{"compound": "single Ru adatom on free-standing pristine monolayer h-BN under 4% biaxial tensile strain", "method": "RPBE on r2SCAN+rVV10 geometries", "remark": "the same calculation in r2SCAN+rVV10 missed its lab check", "binding energy (at its deepest site, against the free atom, positive if bound) [eV]": 0.73, "energy relative to the free atom (at the transition state for passing through) [eV]": 3.86}
{"compound": "non-crystalline Al2SiO5", "system": "reaction Al-O + HF → Al-F + H-O of one molecule with one Al-O bond, minimum from a search over such bonds", "method": "PBE0-D3(BJ) on r2SCAN+rVV10 geometries", "remark": "the same calculation in r2SCAN+rVV10 missed its lab check on reaction energies; a learned potential made the glass; the search is unsure in glasses with a metal; the attacked bond doesn't fully break", "reaction energy (from the free gas and the empty glass, negative if favourable) [eV]": -1.96}